We ran RPBE//r²SCAN+rVV10 on the reaction O-Mn(iPr-amd)* + NH3 → O-Mn(NH2)* + HiPr-amd (co-reactant's ligand exchange; following O-H* + Mn(iPr-amd)2 → O-Mn(iPr-amd)* + HiPr-amd; the grafted Mn is bonded to one O and one OH of the surface; iPr-amd = N,N'-diisopropylacetamidinato) on hydroxylated (101) surface of α-cristobalite SiO2, 4.9 OH nm⁻², all single silanols (1.63 nm² supercell) (remark: not checked against measurements) and found that its adsorption energy before reaction (negative if bound) is -0.54 eV, its reaction energy (from the separated reactants to the separated products, at the best site found) is 0.15 eV and its reaction energy (from the separated reactants to the adsorbed products, before desorption) is 0.34 eV.